Task: estimate the DFT (r2SCAN) result for a neutral N vacancy in ZnB6N6 (P-1) (N-rich).
Answer: formation energy 7.0 eV